Simulation summary

ordered Sn0.2Ge0.8 (R3m), [0001] axis strained uniaxially by +1.6%
functional: DFT-PBEsol
remark: without LO-TO splitting
ω_max(Γ): 267 1/cm